Calculated properties

Within DFT (r2SCAN), strontium dialuminate (SrAl4O7) (space group Pmn2_1) is found to have a Sr RMS displacement per axis at 0 K of 0.051 Å, an Al RMS displacement per axis at 0 K of 0.045 Å and an O RMS displacement per axis at 0 K of 0.059 Å.
Ba2CuO8P2 (space group C2/m) (at a temperature of 600 K) was studied in DFT (r2SCAN), where its phonon frequency at which cumulative κ_lat reaches 50% of the total equals 50 cm-1 and its phonon frequency at which cumulative κ_lat reaches 90% of the total equals 233 cm-1.
Ba2Co2O6Sr (space group R-3m) was studied in r²SCAN+U (remark: has imaginary modes), where its most negative vibrational frequency of the lattice equals -132 cm-1, its ω_max equals 784 cm-1 and its highest LO phonon frequency at Γ equals 765 cm-1.
Within DFT (r2SCAN), GaNaO6Si2 clinopyroxene is found to have a shortest Si–O distance of 1.60 Å, a shortest Ga–O distance of 1.92 Å and a shortest Na–O distance of 2.37 Å.
CrB-type ZrAl (space group Cmcm) was studied in DFT (r2SCAN), where its Zr RMS displacement per axis at 0 K equals 0.037 Å and its Al RMS displacement per axis at 0 K equals 0.051 Å.
Within r²SCAN + SOC, electrons in Ba3SnO5 (space group I4/mcm) is found to have a S at carrier concentration 1e+18 cm⁻³ and T = 600 K of -488 μV/K, a S at carrier concentration 1e+19 cm⁻³ and T = 600 K of -293 μV/K and a S at carrier concentration 1e+20 cm⁻³ and T = 600 K of -122 μV/K.
N-type conduction in Ba3O6Sb2 (space group P-1) was studied in r²SCAN + SOC, where its S at carrier concentration 1e+18 cm⁻³ and T = 900 K equals -745 μV/K, its S at carrier concentration 1e+19 cm⁻³ and T = 900 K equals -546 μV/K, its S at carrier concentration 1e+20 cm⁻³ and T = 900 K equals -348 μV/K and its S at carrier concentration 1e+21 cm⁻³ and T = 900 K equals -155 μV/K.
Within r²SCAN+rVV10, AlInSe3TeZn (space group P1) (at a temperature of 600 K) is found to have an ω at 50% κph accumulation (100 nm grains) of 40 cm-1 and an ω at 90% κph accumulation (100 nm grains) of 78 cm-1.
stannite CZSiS (space group I-42m) was studied in DFT (r2SCAN), where its square root of the c-axis mean-square displacement (MSD) of Cu at 298 K equals 0.115 Å, its rms thermal displacement of Cu atoms normal to the c axis at 298 K equals 0.118 Å, its square root of the c-axis mean-square displacement (MSD) of Zn at 298 K equals 0.109 Å, its rms thermal displacement of Zn atoms normal to the c axis at 298 K equals 0.102 Å, its square root of the c-axis mean-square displacement (MSD) of Si at 298 K equals 0.082 Å and its rms thermal displacement of Si atoms normal to the c axis at 298 K equals 0.081 Å.
Within r²SCAN + SOC, holes in In2TeSe4 (space group I4/m) is found to have a S at carrier concentration 1e+18 cm⁻³ and T = 900 K of 820 μV/K, a S at carrier concentration 1e+19 cm⁻³ and T = 900 K of 624 μV/K, a S at carrier concentration 1e+20 cm⁻³ and T = 900 K of 425 μV/K and a S at carrier concentration 1e+21 cm⁻³ and T = 900 K of 225 μV/K.
Within r²SCAN+rVV10, TaSe3 (space group P21/m) (at 300 K) is found to have a median speed of the phonons responsible for heat conduction along the easiest heat-flow direction of 1.9 km/s and a median lifetime of heat-carrying phonons along the direction of highest thermal conductivity of 21 ps.
Electrons in Bi2O2Se (space group I4/mmm) was studied in r²SCAN + SOC (remark: The undoped crystal's own electrons and holes change the coefficient by 10 μV/K or more up to 10¹⁸ per cm³ at 600 K and up to 10¹⁹ at 900 K, and the second set's often at heavier doping and lower temperature too. Those values hang on the gap, and on giving electrons and holes the same relaxation time. r2SCAN usually makes a gap too narrow. HSE06 gives these bands a gap of 0.82 eV), where its S at carrier concentration 1e+18 cm⁻³ and T = 300 K equals -301 μV/K, its S at carrier concentration 1e+19 cm⁻³ and T = 300 K equals -127 μV/K and its S at carrier concentration 1e+20 cm⁻³ and T = 300 K equals -51 μV/K.
Within DFT (r2SCAN), Tl2Ti(IO3)6 (space group R-3) is found to have a square root of the c-axis mean-square displacement (MSD) of O at 298 K of 0.135 Å and an rms thermal displacement of O atoms normal to the c axis at 298 K of 0.135 Å.
Within DFT (r2SCAN), LaNbO12P2S (space group Cc) is found to have an ω_max of 1307 cm-1, a highest LO phonon frequency at Γ of 1307 cm-1, an average phonon frequency ⟨ω⟩ of 487 cm-1, an equivalent Debye temperature for the first phonon frequency moment of 934 K, a largest gap in the phonon spectrum of 151 cm-1 and a zero-point energy correction of 90.5 meV/atom.
N6ScY5 (space group C2/m) was studied in DFT (r2SCAN), where its shortest Sc–N distance equals 2.36 Å and its shortest Y–N distance equals 2.40 Å.
Within r²SCAN+rVV10 and r²SCAN, Ba2BiOSbSr2 (space group I4mm) (remark: signs depend on the cell's orientation) is found to have a piezoelectric charge coefficient d15 of 1.1 pC/N, a piezoelectric charge coefficient d31 of -3.7 pC/N and a piezoelectric charge coefficient d33 of 17.6 pC/N.
Within DFT (r2SCAN), AgLa2OP2 (space group C2/m) (at a temperature of 300 K) is found to have a median speed of the phonons responsible for heat conduction along the easiest heat-flow direction of 1.8 km/s and a median lifetime of heat-carrying phonons along the direction of highest thermal conductivity of 9.5 ps.
Within DFT (r2SCAN), MgZnSe2 (space group I-42d) is found to have an ordinary refractive index of 2.270 and a n (E ∥ c) of 2.286.
Within r²SCAN+rVV10, CsErSiS4 (space group P212121) is found to have an ω_max of 589 cm-1, a highest LO phonon frequency at Γ of 589 cm-1, an average phonon frequency ⟨ω⟩ of 221 cm-1, an equivalent Debye temperature for the first phonon frequency moment of 425 K, a largest gap in the phonon spectrum of 94 cm-1 and a zero-point energy correction of 41.2 meV/atom.
Within HSE06 + SOC, holes in CaPdSeO6 (space group P312) is found to have a S at carrier concentration 1e+18 cm⁻³ and T = 900 K of 836 μV/K, a S at carrier concentration 1e+19 cm⁻³ and T = 900 K of 638 μV/K, a S at carrier concentration 1e+20 cm⁻³ and T = 900 K of 440 μV/K and a S at carrier concentration 1e+21 cm⁻³ and T = 900 K of 247 μV/K.
Valence-band holes in KLiTe (space group P4/nmm) was studied in r²SCAN + SOC, where its maximum S²σ/τ at 300 K equals 6.1 ×10¹⁰ W/(m K² s), its maximum S²σ/τ at 600 K equals 13 ×10¹⁰ W/(m K² s) and its maximum S²σ/τ at 900 K equals 25 ×10¹⁰ W/(m K² s).
ε-oxovanadium(V) phosphate (space group Cc) was studied in DFT (r2SCAN), where its mass-specific isochoric heat capacity at 298 K equals 0.690 J/(g K).
BaO5PtY2 (space group P4/mbm) was studied in DFT (r2SCAN), where its Ba RMS displacement per axis at 0 K equals 0.037 Å, its Y RMS displacement per axis at 0 K equals 0.035 Å, its Pt RMS displacement per axis at 0 K equals 0.027 Å and its O RMS displacement per axis at 0 K equals 0.060 Å.
Holes in Ga2AlAsTe3 (space group Cm) was studied in r²SCAN + SOC (remark: The undoped crystal's own electrons and holes change the coefficient by 10 μV/K or more up to 10¹⁹ per cm³ at 600 K and up to 10¹⁹ at 900 K, and the second set's often at heavier doping and lower temperature too. Those values, of which some even have their sign reversed, hang on the gap, and on giving electrons and holes the same relaxation time. r2SCAN usually makes a gap too narrow. HSE06 gives these bands a gap of 0.75 eV), where its maximum S²σ/τ at 300 K equals 8.8 ×10¹⁰ W/(m K² s), its maximum S²σ/τ at 600 K equals 20 ×10¹⁰ W/(m K² s) and its maximum S²σ/τ at 900 K equals 28 ×10¹⁰ W/(m K² s).